Calculated properties

gallium aluminum arsenide Ga2AlAs3 [C222]
functional: DFT-r2SCAN
calculated minimum direct energy gap: 1.406 eV

PbSi4C4Sn [P3m1]
functional: r²SCAN-L
near-Fermi-level density of states (DOS, window half-width ≈ 0.2 eV): 0.160 states/eV per atom